{"compound": "free-standing HfO2 slab (parent phase: polar orthorhombic Pca21, orientation: (100), cation layers: 6)", "system": "polar axis [001], H2O-covered surfaces (4 H2O/25 Å² each)", "method": "r²SCAN+rVV10", "remark": "not checked against measurements", "effective co-ordination number of cation layer 1, counting inwards from each face and averaging the two": 6.8, "effective co-ordination number of cation layer 2, counting inwards from each face and averaging the two": 6.8, "effective co-ordination number of cation layer 3, counting inwards from each face and averaging the two": 6.8}
{"compound": "N in place of one Al atom in the top plane of the Al(111) surface", "system": "N relaxes off the site", "method": "RPBE on rescaled rev-vdW-DF2 geometries", "remark": "the same calculation in rev-vdW-DF2 missed its lab check on pure metals; in this small cell a structure with slid planes lies lower", "substitution energy E_sub with NH3 gas minus 3/2 H2 as the N reservoir and solid Al as the Al reservoir [eV]": 1.42, "segregation energy E_seg with respect to the same type of site at a depth of 4.7 Å (negative if this site is favoured) [eV]": -0.01}
{"compound": "amorphous Al2O3 surface bearing 7.2 OH groups per nm²", "system": "W(CO)6 adsorbed on a full inhibitor layer of (dimethylamino)trimethylsilane (bound by SiMe3(NMe2) + H* → SiC3H9* + C2H7N; 2.7 per nm²), 1.11 nm² supercell, gas pressure 10 Pa", "method": "transition-state theory on r²SCAN+rVV10", "remark": "not checked against measurements; one patch of a glass that a learned potential made; the slab has a lower form; with estimated vibrations", "common logarithm of the fraction of sites occupied by the intact molecule at equilibrium at 250 °C, disregarding reactions": -7.4}
{"compound": "TMGa precursor adsorbed on a bare (110)-oriented RuAl substrate", "system": "molecular adsorbate, areal density 1.00 nm⁻²", "method": "r²SCAN+rVV10", "remark": "at best metastable, as a reacted form is lower in r2SCAN+rVV10", "deformation energy of the substrate [eV]": 0.28, "adsorbate contribution to the deformation energy [eV]": 1.73, "interaction term of the adsorption energy, with adsorbate and surface in their deformed geometries [eV]": -3.80, "nonlocal correlation contribution to the adsorption energy (dispersion) [eV]": -0.51}
{"compound": "amorphous In2O3", "system": "O atom (bonded to 4 In; 3.86 Å from the defect) at an O vacancy holding one H (charge -1; as H on metal; the missing O was bonded to 3 In; nearest metals In at 2.1 Å, In at 2.4 Å, In at 2.5 Å, In at 3.2 Å and In at 3.6 Å)", "method": "DFT (r2SCAN)", "remark": "such values missed their lab check; a learned potential made the glass; it may ionize in a larger cell; metals trap two of the electrons, and in HSE06 such forms are almost never as stable as charge +1; includes a lasting rearrangement of the glass", "electric quadrupole coupling constant C_Q of the O-17 nucleus [MHz]": 2.59, "asymmetry parameter of the nuclear quadrupole interaction": 0.89}
{"compound": "SOCl2 adsorbed on Ru(0001)-(2×2)-O with 0.25 ML O in hcp hollows", "system": "molecular adsorbate, areal density 0.99 nm⁻²", "method": "r²SCAN+rVV10", "remark": "at best metastable, as a reacted form is lower in r2SCAN+rVV10", "net atoms-in-molecules (Bader) charge on the adsorbate [e]": -0.12, "ΔΦ [eV]": -0.17}
{"compound": "decomposition of surface-bound Mo(C2H5)Cl4 to surface-bound Mo(C2H4)Cl4 and hydrogen adatom on Mo(110)", "method": "harmonic transition-state theory on rev-vdW-DF2", "remark": "this method missed its lab check on barriers; only an estimate, as no saddle converged; a reactant or product has no intact minimum", "common logarithm of the rate constant of the back reaction in s⁻¹ per site, at 300 °C and unit coverages": 3.4}
{"compound": "oxygen vacancy (V_O) in amorphous indium gallium oxide with In:Ga = 3:1", "system": "realization no. 4 of the 180-atom cell", "method": "HSE06 (relaxed in HSE06)", "remark": "a learned potential made the glass; not checked against measurements; the RPA puts such levels lower in energy", "(+2/0) charge transition level below the conduction band minimum, between the most stable site of each charge state [eV]": -0.39}
{"compound": "wurtzite gallium(III) nitride", "space_group": "P63mc", "system": "defect pair of a substitutional In impurity at the Ga site and the N vacancy, total magnetic moment 0 μB for q = +1 and 1 μB for q = 0", "method": "DD-r²SCAN", "E(+1/0) - E_VBM [eV]": 3.24, "donor ionization energy (+1/0) [eV]": 0.45}
{"compound": "elementary step IrH(PF3)4* + H* → Ir(PF3)4* + H2* on Al/Ir-terminated IrAl(110)", "method": "r²SCAN+rVV10//rev-vdW-DF2", "remark": "this method puts whole depositions too far uphill", "ΔEr (each adsorbed species calculated separately) [eV]": -0.13}
{"compound": "cubic strontium titanium oxide", "system": "Cu in an interstitial position", "method": "G0W0 from r²SCAN + r²SCAN relaxation energies", "remark": "a lower state may be missing; less sure for a partly filled d or f shell; the host's gap is unsure; not converged with the cell's size; not checked against measurements", "E(+3/+2) - E_VBM [eV]": 0.93, "E(+2/+1) - E_VBM [eV]": 2.15}
{"compound": "quartz (silicon dioxide)", "space_group": "P3221", "system": "defect pair of a substitutional C impurity at the O site and a substitutional Ga impurity at the Si site, charge -1, spin 1, about C1 symmetry, nucleus: O with 2 Si at 1.60 to 1.63 Å, 2.79 Å from the atom with the most spin", "method": "hybrid DFT (HSE06)", "smallest-magnitude principal value of the ¹⁷O hyperfine tensor [MHz]": -4.58, "¹⁷O HFC principal value Aii (second largest in magnitude) [MHz]": -5.12, "¹⁷O A-tensor eigenvalue of largest magnitude [MHz]": -10.3, "core-polarization contribution to the ¹⁷O isotropic hyperfine coupling constant [MHz]": 1.39}